1. surface reaction Al(CH3)2Cl2_ads → Al(CH3)Cl2_ads + CH3_ads on Al3Ta(110), Al termination: harmonic transition-state theory on RPBE//rev-vdW-DF2 (remark: a lower path, on which other bonds change too, may exist) base-10 logarithm of the forward reaction rate constant in s⁻¹ at 200 °C 2.5, base-10 logarithm of the forward reaction rate constant in s⁻¹ at 300 °C 4.4, base-10 logarithm of the forward reaction rate constant in s⁻¹ at 400 °C 5.7, log10 of the site-normalized backward rate constant in s⁻¹ at unit coverages, 300 °C 1.4
2. the reaction H2O* → OH* + H* on Mo(110) precovered with 2.7 CH2CHCH2 per nm², 1.12 nm² cell: harmonic transition-state theory on r2SCAN+rVV10//rev-vdW-DF2 (remark: the same calculation in rev-vdW-DF2 missed its lab check on clean surfaces' barriers) base-10 logarithm of the forward reaction rate constant in s⁻¹ at 200 °C 10.1, base-10 logarithm of the forward reaction rate constant in s⁻¹ at 300 °C 10.5, base-10 logarithm of the forward reaction rate constant in s⁻¹ at 400 °C 10.8, log10 of the site-normalized backward rate constant in s⁻¹ at unit coverages, 300 °C -2.9
3. CH3N(C)CH3* + O* -> CH3N(C)CH2* + OH* on Ru (0001): harmonic transition-state theory on rev-vdW-DF2 (remark: this method missed its lab check on barriers) log10 of the forward rate constant in s⁻¹ at 200 °C, per site at unit coverages -3.5, log10 of the forward rate constant in s⁻¹ at 300 °C, per site at unit coverages -0.5, log10 of the forward rate constant in s⁻¹ at 400 °C, per site at unit coverages 1.5, log10 of the site-normalized backward rate constant in s⁻¹ at unit coverages, 300 °C 5.4
4. CHCHCHCHCH* + O* -> CHCHCHCHC* + OH* on Ir (111): harmonic transition-state theory on RPBE//rev-vdW-DF2 log10 of the forward rate constant in s⁻¹ at 200 °C, per site at unit coverages -0.4, log10 of the forward rate constant in s⁻¹ at 300 °C, per site at unit coverages 2.0, log10 of the forward rate constant in s⁻¹ at 400 °C, per site at unit coverages 3.7, log10 of the site-normalized backward rate constant in s⁻¹ at unit coverages, 300 °C 1.3
5. surface reaction AlI(ads) + H(ads) → Al(ads) + HI(ads) on Al-terminated Al3Ti(110): harmonic transition-state theory on RPBE//rev-vdW-DF2 (remark: only an estimate, as no saddle converged) log10 of the forward rate constant in s⁻¹ at 200 °C, per site at unit coverages -7.6, log10 of the forward rate constant in s⁻¹ at 300 °C, per site at unit coverages -3.9, log10 of the forward rate constant in s⁻¹ at 400 °C, per site at unit coverages -1.3, log10 of the site-normalized backward rate constant in s⁻¹ at unit coverages, 300 °C 7.8
6. reaction Al(C2H5)2(EtCp)* → Al(C2H5)2* + (EtCp)* on Al/Ni-terminated NiAl(110): harmonic transition-state theory on optB88-vdW//rev-vdW-DF2 (remark: the same calculation in rev-vdW-DF2 missed its lab check on barriers; a bond is so stretched that an adsorbate may be little more than its pieces; only an estimate, as no saddle converged) base-10 logarithm of the forward reaction rate constant in s⁻¹ at 200 °C 9.7, base-10 logarithm of the forward reaction rate constant in s⁻¹ at 300 °C 10.3, base-10 logarithm of the forward reaction rate constant in s⁻¹ at 400 °C 10.7
7. the reaction Ti(CH3)2Cp2* → Ti(CH2)(CH3)Cp2* + H* on Si-terminated C54-TiSi2(111): harmonic transition-state theory on r2SCAN+rVV10//rev-vdW-DF2 (remark: the same calculation in rev-vdW-DF2 missed its lab check on barriers) base-10 logarithm of the forward reaction rate constant in s⁻¹ at 200 °C 8.0, base-10 logarithm of the forward reaction rate constant in s⁻¹ at 300 °C 8.7, base-10 logarithm of the forward reaction rate constant in s⁻¹ at 400 °C 9.2, log10 of the site-normalized backward rate constant in s⁻¹ at unit coverages, 300 °C 3.8, log10 of the reaction probability per incident gas molecule at 300 °C -2.9
8. reaction NH* + O* → OH* + N* on Ni(111): harmonic transition-state theory on RPBE//rev-vdW-DF2 log10 of the forward rate constant in s⁻¹ at 200 °C, per site at unit coverages -2.6, log10 of the forward rate constant in s⁻¹ at 300 °C, per site at unit coverages 0.2, log10 of the forward rate constant in s⁻¹ at 400 °C, per site at unit coverages 2.1, log10 of the site-normalized backward rate constant in s⁻¹ at unit coverages, 300 °C 4.4
9. dissociation of adsorbed CH2NH2 into adsorbed CH2NH and adsorbed H on the Ru/Si-terminated (110) surface of CsCl-type RuSi: harmonic transition-state theory on optB88-vdW//rev-vdW-DF2 (remark: the same calculation in rev-vdW-DF2 missed its lab check on barriers) base-10 logarithm of the forward reaction rate constant in s⁻¹ at 200 °C 1.8, base-10 logarithm of the forward reaction rate constant in s⁻¹ at 300 °C 3.7, base-10 logarithm of the forward reaction rate constant in s⁻¹ at 400 °C 5.1, log10 of the site-normalized backward rate constant in s⁻¹ at unit coverages, 300 °C 5.2
10. dissociation of adsorbed Rh(cyclo[C(CHCH3)CHCHCHCH]) into Rh* and cyclo[C(CHCH3)CHCHCHCH]* on Rh(111): harmonic transition-state theory on r2SCAN+rVV10//rev-vdW-DF2 (remark: the same calculation in rev-vdW-DF2 missed its lab check on barriers; the slab's lower magnetic state isn't used) base-10 logarithm of the forward reaction rate constant in s⁻¹ at 200 °C 9.1, base-10 logarithm of the forward reaction rate constant in s⁻¹ at 300 °C 9.8, base-10 logarithm of the forward reaction rate constant in s⁻¹ at 400 °C 10.2, log10 of the site-normalized backward rate constant in s⁻¹ at unit coverages, 300 °C 9.8
11. the reaction OH* → H* + O* on Al-terminated θ-CuAl2(001): harmonic transition-state theory on rev-vdW-DF2 (remark: this method missed its lab check on barriers) base-10 logarithm of the forward reaction rate constant in s⁻¹ at 200 °C 6.8, base-10 logarithm of the forward reaction rate constant in s⁻¹ at 300 °C 7.8, base-10 logarithm of the forward reaction rate constant in s⁻¹ at 400 °C 8.6, log10 of the site-normalized backward rate constant in s⁻¹ at unit coverages, 300 °C 0.7
12. decomposition of adsorbed Ta(CH3O)3(NH3) to adsorbed Ta(CH3O)3(NH2) and adsorbed H on the nitrogen-terminated (10-11) face of ε-TaN: harmonic transition-state theory on rev-vdW-DF2 (remark: this method missed its lab check on barriers) base-10 logarithm of the forward reaction rate constant in s⁻¹ at 200 °C 11.0, base-10 logarithm of the forward reaction rate constant in s⁻¹ at 300 °C 11.6, base-10 logarithm of the forward reaction rate constant in s⁻¹ at 400 °C 12.0, log10 of the site-normalized backward rate constant in s⁻¹ at unit coverages, 300 °C -4.6
13. the reaction CH3N(CH2)CH2O* → CH3N(CH2)CHO* + H* on Cu(111): harmonic transition-state theory on RPBE//rev-vdW-DF2 base-10 logarithm of the forward reaction rate constant in s⁻¹ at 200 °C 9.4, base-10 logarithm of the forward reaction rate constant in s⁻¹ at 300 °C 10.2, base-10 logarithm of the forward reaction rate constant in s⁻¹ at 400 °C 10.7, log10 of the site-normalized backward rate constant in s⁻¹ at unit coverages, 300 °C 5.3
14. CHOH(ads) → HCO(ads) + H(ads) on Si-terminated IrSi(011) (axes b < a < c): harmonic transition-state theory on rev-vdW-DF2 (remark: this method missed its lab check on barriers) base-10 logarithm of the forward reaction rate constant in s⁻¹ at 200 °C 7.4, base-10 logarithm of the forward reaction rate constant in s⁻¹ at 300 °C 8.3, base-10 logarithm of the forward reaction rate constant in s⁻¹ at 400 °C 8.9, log10 of the site-normalized backward rate constant in s⁻¹ at unit coverages, 300 °C 1.4
15. the reaction Al(C2H5)F2* → Al(C2H5)F* + F* on Al/Rh-terminated RhAl(110): harmonic transition-state theory on rev-vdW-DF2 (remark: this method missed its lab check on barriers) base-10 logarithm of the forward reaction rate constant in s⁻¹ at 200 °C 6.7, base-10 logarithm of the forward reaction rate constant in s⁻¹ at 300 °C 7.9, base-10 logarithm of the forward reaction rate constant in s⁻¹ at 400 °C 8.7, log10 of the site-normalized backward rate constant in s⁻¹ at unit coverages, 300 °C 11.7, log10 of the reaction probability per incident gas molecule at 300 °C 0.0
16. SiF3CH3* → CH3* + SiF3* on the Si-terminated (10-11) surface of hexagonal MoSi2: harmonic transition-state theory on rev-vdW-DF2 (remark: this method missed its lab check on barriers) base-10 logarithm of the forward reaction rate constant in s⁻¹ at 200 °C -8.5, base-10 logarithm of the forward reaction rate constant in s⁻¹ at 300 °C -5.0, base-10 logarithm of the forward reaction rate constant in s⁻¹ at 400 °C -2.6, log10 of the site-normalized backward rate constant in s⁻¹ at unit coverages, 300 °C -6.7, log10 of the reaction probability per incident gas molecule at 300 °C -18.1
17. surface reaction MoO2(NH3)Br(ads) → MoO2Br(ads) + NH3(ads) on Mo/N-terminated β-Mo2N(001): harmonic transition-state theory on RPBE//rev-vdW-DF2 base-10 logarithm of the forward reaction rate constant in s⁻¹ at 200 °C 5.7, base-10 logarithm of the forward reaction rate constant in s⁻¹ at 300 °C 6.9, base-10 logarithm of the forward reaction rate constant in s⁻¹ at 400 °C 7.8
18. reaction Ti(CH3)2(Cp)* → Ti(CH3)(Cp)* + CH3* on N/Ti-terminated TiN(100): harmonic transition-state theory on rev-vdW-DF2 (remark: this method missed its lab check on barriers) base-10 logarithm of the forward reaction rate constant in s⁻¹ at 200 °C 1.2, base-10 logarithm of the forward reaction rate constant in s⁻¹ at 300 °C 3.4, base-10 logarithm of the forward reaction rate constant in s⁻¹ at 400 °C 4.8, log10 of the site-normalized backward rate constant in s⁻¹ at unit coverages, 300 °C 7.3
19. CH3Cl(a) → CH3(a) + Cl(a) on the Si-terminated (111) face of NiSi2: harmonic transition-state theory on RPBE//rev-vdW-DF2 (remark: the reactant is unbound in this method, so this means little) base-10 logarithm of the forward reaction rate constant in s⁻¹ at 200 °C 0.8, base-10 logarithm of the forward reaction rate constant in s⁻¹ at 300 °C 2.7, base-10 logarithm of the forward reaction rate constant in s⁻¹ at 400 °C 4.0
20. surface reaction CHCNH2_ads → CCNH2_ads + H_ads on NiSi(111), Ni/Si termination: harmonic transition-state theory on RPBE//rev-vdW-DF2 base-10 logarithm of the forward reaction rate constant in s⁻¹ at 200 °C -6.6, base-10 logarithm of the forward reaction rate constant in s⁻¹ at 300 °C -3.2, base-10 logarithm of the forward reaction rate constant in s⁻¹ at 400 °C -0.7, log10 of the site-normalized backward rate constant in s⁻¹ at unit coverages, 300 °C 0.8, log10 of the reaction probability per incident gas molecule at 300 °C -0.7
21. SiBr2N(CH3)2(a) → SiBrN(CH3)2(a) + Br(a) on the Si-terminated (10-12) face of TaSi2: harmonic transition-state theory on optB88-vdW//rev-vdW-DF2 (remark: the same calculation in rev-vdW-DF2 missed its lab check on barriers) base-10 logarithm of the forward reaction rate constant in s⁻¹ at 200 °C 8.8, base-10 logarithm of the forward reaction rate constant in s⁻¹ at 300 °C 9.5, base-10 logarithm of the forward reaction rate constant in s⁻¹ at 400 °C 10.0, log10 of the site-normalized backward rate constant in s⁻¹ at unit coverages, 300 °C 6.7
22. elementary step CH3CH* → CH3C* + H* on the Si-terminated (210) surface of HfSi (cell with b < c < a): harmonic transition-state theory on r2SCAN+rVV10//rev-vdW-DF2 (remark: the same calculation in rev-vdW-DF2 missed its lab check on barriers) base-10 logarithm of the forward reaction rate constant in s⁻¹ at 200 °C 2.2, base-10 logarithm of the forward reaction rate constant in s⁻¹ at 300 °C 4.1, base-10 logarithm of the forward reaction rate constant in s⁻¹ at 400 °C 5.5, log10 of the site-normalized backward rate constant in s⁻¹ at unit coverages, 300 °C 6.8
23. the reaction SiHCl3* → SiCl3* + H* on W(110): harmonic transition-state theory on RPBE//rev-vdW-DF2 (remark: it probably has a faster way to split; the saddle is mainly another motion than the bond's breaking; the reactant is unbound in this method, so this means little) base-10 logarithm of the forward reaction rate constant in s⁻¹ at 200 °C 13.0, base-10 logarithm of the forward reaction rate constant in s⁻¹ at 300 °C 13.1, base-10 logarithm of the forward reaction rate constant in s⁻¹ at 400 °C 13.1
24. the reaction Mo(N(CH3)2)2* + H* → Mo(N(CH3)2)* + HN(CH3)2* on Si-terminated Mo3Si(110): harmonic transition-state theory on optB88-vdW//rev-vdW-DF2 (remark: the same calculation in rev-vdW-DF2 missed its lab check on barriers; the saddle is only one stage's, and another may be higher; DFT didn't follow the whole path) log10 of the forward rate constant in s⁻¹ at 200 °C, per site at unit coverages 3.9, log10 of the forward rate constant in s⁻¹ at 300 °C, per site at unit coverages 5.8, log10 of the forward rate constant in s⁻¹ at 400 °C, per site at unit coverages 7.2, log10 of the site-normalized backward rate constant in s⁻¹ at unit coverages, 300 °C 7.2
25. the reaction C2H6* → 2 CH3* on Si-terminated tetragonal WSi2(112): harmonic transition-state theory on rev-vdW-DF2 (remark: this method missed its lab check on barriers) base-10 logarithm of the forward reaction rate constant in s⁻¹ at 200 °C -8.8, base-10 logarithm of the forward reaction rate constant in s⁻¹ at 300 °C -5.1, base-10 logarithm of the forward reaction rate constant in s⁻¹ at 400 °C -2.4, log10 of the site-normalized backward rate constant in s⁻¹ at unit coverages, 300 °C -16.2, log10 of the reaction probability per incident gas molecule at 300 °C -17.1
26. elementary step Al(C2H5)2Cl* → Al(C2H5)2* + Cl* on the Al-terminated (110) surface of γ-TiAl: harmonic transition-state theory on RPBE//rev-vdW-DF2 (remark: a reactant or product has no intact minimum) base-10 logarithm of the forward reaction rate constant in s⁻¹ at 200 °C 10.1, base-10 logarithm of the forward reaction rate constant in s⁻¹ at 300 °C 10.5, base-10 logarithm of the forward reaction rate constant in s⁻¹ at 400 °C 10.8, log10 of the reaction probability per incident gas molecule at 300 °C -4.4
27. the reaction SiCl2OC(CH3)(CHC(CH3)(O))* → SiClOC(CH3)(CHC(CH3)(O))* + Cl* on Co/Si-terminated CoSi(100): harmonic transition-state theory on optB88-vdW//rev-vdW-DF2 (remark: the same calculation in rev-vdW-DF2 missed its lab check on barriers) base-10 logarithm of the forward reaction rate constant in s⁻¹ at 200 °C 9.0, base-10 logarithm of the forward reaction rate constant in s⁻¹ at 300 °C 9.7, base-10 logarithm of the forward reaction rate constant in s⁻¹ at 400 °C 10.2, log10 of the site-normalized backward rate constant in s⁻¹ at unit coverages, 300 °C 12.9